1. HfO2 (hafnium dioxide) (Pca2_1, No. 29): GGA-PBE (remark: doubtful: it includes the strain energy of another functional's geometry) ΔE vs. fluorite phase -54.78 meV per atom